First-principles data

| Compound | Case | Theory | Remark | Result |
|---|---|---|---|---|
| the reaction H2* → 2 H* on Mo(110) precovered with 1.7 (Cp) per nm² | 1.75 nm² cell | rev-vdW-DF2 | this method missed its lab check on clean surfaces' barriers | intrinsic activation energy of the surface step, from the adsorbed reactant 0.06 eV; Ea of the reverse step, with the products adsorbed apart as the reference 1.05 eV; energy of the activated complex relative to the reactant in the gas phase -0.31 eV |
| CH₃CH₂OH(ads) → CH₃CH₂O(ads) + H(ads) on the Co(0001) surface | - | r2SCAN+rVV10//rev-vdW-DF2 | the same calculation in rev-vdW-DF2 missed its lab check | intrinsic activation energy of the surface step, from the adsorbed reactant 0.58 eV; energy of the activated complex relative to the reactant in the gas phase -0.21 eV |
| the reaction Ru(CH2CHCH2)(cod)* → Ru(CH2CHCH2)* + cod* on Ru(0001) | cod: 1,5-cyclooctadiene | RPBE//rev-vdW-DF2 | only an estimate, as no saddle converged | intrinsic activation energy of the surface step, from the adsorbed reactant 1.11 eV |
| the reaction Ir(cod)(Cp)* → Ir(cyclo[CCHCHCHCH])(cod)* + H* on Ir(111) | cod: 1,5-cyclooctadiene | rev-vdW-DF2 | this method missed its lab check; the barrier may be too low, as DFT didn't follow the whole path | intrinsic activation energy of the surface step, from the adsorbed reactant 0.00 eV; energy of the activated complex relative to the reactant in the gas phase -1.22 eV |
| the reaction COH* → CO* + H* on Al/Ir-terminated IrAl(110) | - | rev-vdW-DF2 | this method missed its lab check; the saddle is mainly another motion than the bond's breaking | intrinsic activation energy of the surface step, from the adsorbed reactant 0.83 eV |
| bond-breaking step that turns adsorbed Al(C₂H₅)₃I into adsorbed Al(C₂H₅)₃ plus iodine adatom on Al/Sc-terminated Al₃Sc(111) | - | RPBE//rev-vdW-DF2 | - | intrinsic activation energy of the surface step, from the adsorbed reactant 0.19 eV |
| surface reaction CH₃CHCH₃* → CH₃CHCH₂* + H* on the Al-terminated γ-TiAl(110) surface | - | rev-vdW-DF2 | this method missed its lab check | intrinsic activation energy of the surface step, from the adsorbed reactant 0.96 eV |
| SiClI₃* → SiClI₂* + I* on the Si-terminated tetragonal MoSi₂(112) surface | - | r2SCAN+rVV10//rev-vdW-DF2 | the same calculation in rev-vdW-DF2 missed its lab check; an adsorbate has partly split; the saddle is mainly another motion than the bond's breaking; further bonds break past the saddle | intrinsic activation energy of the surface step, from the adsorbed reactant 0.17 eV |